First-principles data

crystal, system, method, remark, donor ionization energy (0/+1) [eV], (-1/0) level's depth below the conduction band minimum [eV], (-1/+1) level relative to the valence band maximum [eV], (0/+1) level relative to the valence band maximum [eV], acceptor ionization energy (-1/0) [eV]
nitrogen substituting for oxygen in amorphous InGaZnO4 generated with a cooling rate of 270 K/ps, "O site originally coordinated by Ga (1.84 Å), two Zn (2.05 and 2.18 Å) and In (2.14 Å)", HSE06 (relaxed in HSE06), "a learned potential made the glass; not checked against measurements, and a related check on crystals missed; one site in one model", 1.37, 1.16, 1.17, 1.06, 1.27